Compound; Symmetry; System; Functional; Remark; Result
Ti2AlC; P63/mmc; Y migration by the vacancy mechanism, on Al's site, paired with a vacancy of Al; DFT (r2SCAN); this method missed its lab check; activation energy of diffusion at a fixed vacancy concentration 0.81 eV
clean strained Si(001)-(2×1), ε∥ = −3.0%; -; neutral Bi atom on Si's site, 2.22 nm² supercell; RPBE//r2SCAN+rVV10; "r2SCAN+rVV10 missed its lab check; may include the trapping of the dopant's carrier"; "segregation energy from the ninth atomic layer to the top atomic layer (negative if favourable) -2.41 eV; segregation energy from the ninth atomic layer to the second atomic layer (negative if favourable) -0.77 eV; segregation energy from the ninth atomic layer to the third atomic layer (between the dimer rows) (negative if favourable) -0.44 eV; segregation energy from the ninth atomic layer to the third atomic layer (under a dimer row) (negative if favourable) -0.31 eV; segregation energy from the ninth atomic layer to the fourth atomic layer (between the dimer rows) (negative if favourable) -0.36 eV; segregation energy from the ninth atomic layer to the fourth atomic layer (under a dimer row) (negative if favourable) -0.17 eV"
ruthenium monosilicide; Pm-3m; compressed along the [110] axis, cell otherwise free to relax; DFT (r2SCAN); "not checked against measurements; run without spin, though a magnetic state lies lower at the highest stress; in r2SCAN an instability sets in before the peak"; "ideal compressive strength (first peak of the true stress) 42.5 GPa; engineering compressive strain at the peak stress 12.9 %; ratio of the ideal strength to the Young's modulus 0.176"
amorphous In-Ga-Zn-O (In:Ga:Zn = 1:4:1); -; "Ga atom (neighbours O at 1.81, 1.87, 1.93, 2.03 and 2.05 Å; nearest metal Ga at 2.88 Å; 2.51 Å from the defect) at interstitial H (charge +1; as a hydroxyl; nearest metals Ga at 2.5 Å, Ga at 2.5 Å, Ga at 2.8 Å, Ga at 2.8 Å and In at 3.0 Å)"; HSE06 ΔSCF on r2SCAN geometries; "not checked against measurements; a learned potential made the glass; without the cell's charged background, about 0.2 eV higher per unit of positive charge"; core-level Ga 2p binding-energy shift (relative to its element's mean in the defect-free film) -0.23 eV
HfZrO4; Pc; N on O's site next to Si on Hf's site, polar orthorhombic phase, Hf and Zr in alternate (001) planes, charge 0, spin 1/2, on the O site with 2 Hf and 1 Zr at a mean 2.11 Å, about C1 symmetry, nucleus: O with 2 Zr at 2.01 to 2.15 Å and 1 Hf at 2.17 Å, 2.91 Å from the atom with the most spin; r2SCAN on HSE06 geometries; "this charge is never the stable one; in a test radical the isotropic part was over 25% off the all-electron value"; "isotropic ¹⁷O hyperfine coupling a -6.81 MHz; axial ¹⁷O hyperfine coupling b (A∥ = a + 2b) -2.94 MHz"
amorphous In-Ga-Zn oxide (In:Ga:Zn = 4:2:3); -; "In atom (with a share of the trapped electrons; neighbours O at 2.16, 2.19, 2.24 and 2.24 Å; nearest metal In at 3.16 Å; 1.96 Å from the defect) at an O vacancy holding one H (charge -1; as H on metal; the missing O was bonded to 3 In and 1 Zn; nearest metals In at 2.0 Å, In at 2.0 Å, Zn at 2.3 Å, In at 2.7 Å and Zn at 3.2 Å)"; r2SCAN ΔSCF; "not checked against measurements; a learned potential made the glass; it may ionize in a larger cell; metals trap two of the electrons, and in HSE06 such forms are almost never as stable as charge +1; without the cell's charged background, about 0.2 eV higher per unit of positive charge"; core-level In 3d binding-energy shift (relative to its element's mean in the defect-free film) -0.84 eV
bare MgO(100) slab; -; one impact of a neutral 35 eV Ar atom, incident along the normal, aimed at a point 0.1 Å from the highest Mg atom, on a line that passes 0.10 Å from Mg at the top and 0.09 Å from O 2.1 Å below the top, slab at 0 K, depths below the host's highest atom, negative above it; r2SCAN molecular dynamics; "the total energy wasn't well conserved; one trajectory, not a mean"; "kinetic energy of the slab (at 1 fs) 0.00 eV; kinetic energy of the slab (at 6 fs) 0.00 eV; kinetic energy of the slab (at 11 fs) 0.00 eV; kinetic energy of the slab (at 16 fs) 0.01 eV; kinetic energy of the slab (at 21.3 fs) 1.28 eV; kinetic energy of the slab (at 23.7 fs) 7.51 eV"
amorphous In-Zn oxide (In:Zn = 1:5); -; "In atom (bonded to 6 O; to 5 O without the defect; 3.19 Å from the defect) at interstitial H (charge -1; as a hydroxyl; nearest metals Zn at 2.4 Å, Zn at 2.4 Å, Zn at 2.6 Å, Zn at 2.8 Å and In at 2.9 Å)"; DFT (r2SCAN); "not checked against measurements; a learned potential made the glass; it may ionize in a larger cell; metals trap two of the electrons, and in HSE06 such forms are almost never as stable as charge +1; without the cell's charged background, about 0.2 eV higher per unit of positive charge; with the core hole its sign may differ"; "initial-state In 1s binding-energy shift (relative to its element's mean in the defect-free film) 0.26 eV; initial-state In 1s binding-energy shift (relative to the same atom without the defect) 0.00 eV"